Simulation summary

[MACE-MPA-0 (machine-learned potential)] monoclinic hafnium zirconium sulfide HfZrS3 (space group C2/m, No. 12): enthalpy of formation = -1.6 eV per atom
[DFT (PBEsol)] AgVF6 (space group C2/m), neutral V vacancy, 32-atom cell, from the pure elements: defect formation energy = 15.3 eV
[PET-OMAD-S (machine-learned potential)] monoclinic Al3GaN2P2 (space group Cm, No. 8): Debye temperature from elastic constants = 559.4 K
[DFT (PBEsol)] ScZrZn2, (010) film, about 14 Å thick ({110} on the underlying cubic axes), with Lu for the outermost Sc: electron work function = 3.9 eV
[LAK] monoclinic magnesium cadmium sulfide MgCd2S3 (space group Cm, No. 8), neutral V_S (site 3 of 6), pure-element reservoirs, 36-atom supercell (remark: doubtful: it includes the strain energy of another functional's geometry): defect formation energy = 3.1 eV
[optB88-vdW] rhombohedral RbBrF2(11-20) (space group R-3m, No. 166), 9.1 Å thin film: electron affinity (EA) = 3.2 eV
[DFT (PBEsol)] La-Sc compound La2Sc, (110) slab, t ≈ 10 Å, outermost La atoms replaced with Y: average nearest-neighbour interatomic distance = 3.198 Å, separation of the outermost nuclei along the surface normal = 7.237 Å, separation between a replacement atom and the closest atom in the rest of the thin film = 3.246 Å
[r2SCAN meta-GGA] kotulskite (palladium monotelluride), (10-10) facet, 7.2 Å thin film: average nearest-neighbour interatomic distance = 2.734 Å, separation of the film's two opposite outermost atomic planes = 5.767 Å, minimum distance between any two atoms = 2.717 Å
[HSE12s] PbPo (space group Fm-3m), (001) surface, 9.9 Å film: electron affinity (EA) = 3.9 eV
[r2SCAN+D3(BJ)] Cs2Cu3HfF12 (space group R-3m), neutral Cu interstitial, 36-atom cell (remark: not the ground state): cell spin magnetic moment = 5 μB, maximum local spin moment = 0.726 μB
[rev-vdW-DF2] orthorhombic Sr-Ir-Au-In compound Sr2IrAuIn4 (space group Amm2, No. 38), neutral In_Au, simulation box of 32 atoms: electronic density of states near the Fermi level (within about 0.4 eV) = 0.483 states/eV per atom
[PBEsol+DMFT] trigonal V2Hf3Se9Te (space group P3m1, No. 156), neutral Hf_V (next to 3 Se and 3 Te), simulation box of 45 atoms: max. long-lived d moment (PM state) = 1.550 μB, highest instantaneous on-site magnetic moment of the d electrons = 2.295 μB
[DFT (PBEsol)] CoPt2Al4 (space group R-3m), (0001) surface, 6.8 Å film: electron work function = 4.4 eV
[vdW-DF3-opt1] orthorhombic Pb4SSe3 (space group Imm2, No. 44), neutral V_Se (site 1 of 2), pure-element reservoirs, 32-atom supercell (remark: doubtful: it includes the strain energy of another functional's geometry): defect formation energy = 2.2 eV
[r2SCAN+SOC] CaHfCu4Al2 (space group P-6m2), neutral Ca-on-Hf antisite, 32-atom cell: electronic density of states near the Fermi level (within about 0.4 eV) = 0.426 states/eV per atom
[r2SCAN meta-GGA] VMo (space group Fd-3m), (110) surface, 12.9 Å film: γ_surf = 2.9 J/m2
[HSE06 hybrid DFT] monoclinic magnesium beryllium telluride MgBe2Te3 (space group Cc, No. 9): atomic volume = 26 Å3/atom
[DFT (PBEsol)] Pt2CuIn (space group I4/mmm) (remark: without LO-TO splitting): top zone-centre optical mode = 200 1/cm
[r2SCAN meta-GGA] Co3Ni5 (space group P2/m), neutral Ni vacancy (site 3 of 3), 32-atom cell: mean radial displacement of the defect's first coordination shell (positive outward) = -0.028 Å, maximum atomic displacement in the host lattice = 0.045 Å
[HSE06 hybrid DFT] monoclinic copper cadmium aluminum sulfide CuCdAlS3(010) (space group Cm, No. 8), 7.6 Å thin film: calculated band-gap energy = 2.7 eV
[DFT (PBEsol)] Sb6S2Te7 (space group C2/m), (100) surface, 8.3 Å film: γ_surf = 0.3 J/m2
[LAK] cubic Mg-Sc-Ni compound MgScNi4 (space group F-43m, No. 216), neutral V_Ni, pure-element reservoirs, 24-atom supercell (remark: doubtful: it includes the strain energy of another functional's geometry): defect formation energy = 1.6 eV
[PET-OMat-S (machine-learned potential)] tetragonal Si4CGe3 (space group I-42m, No. 121): atomic volume = 18 Å3/atom
[r2SCAN meta-GGA] tetragonal Sr-Mg-Ir-Sn compound Sr2MgIr4Sn3 (space group P-4m2, No. 115), Al_Sn (5-fold site), 16.7% Al-doped: a = 4.416 Å, c lattice constant = 10.98 Å, average distance from the impurity site to the 5 nearest atoms = 2.482 Å, change in cell volume per atom = -1.890 %